First-principles data

[Zn(H₂O)₆]²⁺ + C₃H₅O₃⁻ = [Zn(C₃H₅O₃)(H₂O)₅]⁺ + H₂O (aqueous) (ligand, in any protonation state: L-lactate) was studied in r2SCAN-D4/SMD//B3LYP-D4 with 12 explicit outer waters (remark: the same calculation in ωB97M-V/SMD missed its lab check; the method's mean absolute error on like measurements is 1.9 log units), where its log10 of the binding constant at 25 °C equals 4.3.
The removal of one surface atom as AlF3(g) on initially bare Al(111), after adsorbing 21.8 F per nm² (0.83 nm² cell) was studied in r2SCAN+rVV10 (remark: not checked against measurements; a rebuilt layer, which a real surface needn't reach; an upper bound), where its removal energy (at the easiest site found, with any ligands taken from the surface) equals 3.79 eV.
Within r2SCAN+rVV10, a surface N atom (bonded to 5 Ti, and to B of the adsorbate; 0.1 Å above the adsorbate-free surface's top heavy atom) beside intact adsorbed BF3 on bare TiN(100) (coverage 0.86 per nm²) is found to have a shortest bond length N-Ti of 2.21 Å, a longest bond length N-Ti of 2.26 Å and a bond length N-B (to the adsorbate) of 1.53 Å.
Reacted GaMe3 (split into C2H6Ga (on Ni) and CH3 (on Al and Ni)) on bare NiAl(110) (coverage 1.08 per nm²) was studied in r2SCAN on r2SCAN+rVV10 geometries (remark: other products may be lower), where its work function with the adsorbate equals 4.33 eV.
Palladium incorporated on the silicon sublattice (Pd_{Si}) in 4H-SiC (space group P6₃mc) (hexagonal Si site, spin moment 3 μB in charge state -1 and 2 μB in charge state -2) was studied in HSE06 hybrid DFT (remark: such values missed their lab check), where its relaxation energy (charge -1, from the geometry of charge -2) equals 0.26 eV, its Huang Rhys factor (charge -1, from the geometry of charge -2) equals 3.8, its effective phonon energy (charge -1, along the -1/-2 configuration coordinate) equals 56 meV, its relaxation energy (charge -2, from the geometry of charge -1) equals 0.26 eV, its Huang Rhys factor (charge -2, from the geometry of charge -1) equals 3.8 and its effective phonon energy (charge -2, along the -1/-2 configuration coordinate) equals 57 meV.
Within BEEF-vdW on rescaled rev-vdW-DF2 geometries, substitutional Zn at the Si site 5.4 Å below the Sc-terminated ScSi(010) surface (axes c < a < b) (remark: the same calculation in rev-vdW-DF2 missed its lab check on pure metals; run without spin, though it may be magnetic) is found to have a substitution energy (Zn taken from solid Zn, Si returned to solid Si) of 1.10 eV.
Cl on O's site in amorphous In-Ga-Zn oxide (In:Ga:Zn = 2:3:1) (at an O site originally bonded to Ga at 1.88 Å, Ga at 2.02 Å, Zn at 2.12 Å, In at 2.22 Å) was studied in HISS (remark: a learned potential made the glass; not checked against measurements; one site in one model), where its reaction energy of filling the O vacancy (negative if favourable) (from ½Cl2, charge 0 when empty and +1 when filled, Fermi level at the conduction band minimum) equals -1.45 eV and its reaction energy of filling the O vacancy (negative if favourable) (from ½Cl2, charge +2 when empty and +1 when filled, Fermi level at the conduction band minimum) equals -1.47 eV.
an extra Al atom in amorphous HfO2 (charge +1, Fermi level at mid-gap, mean over cells' lowest sites) was studied in DD-PBE0 on r2SCAN geometries (remark: not checked against measurements; a learned potential made the glass; charge or spin leaves the guest in some cells; the glass settled further in some cells), where its solution energy (against a free Al atom) equals -4.45 eV.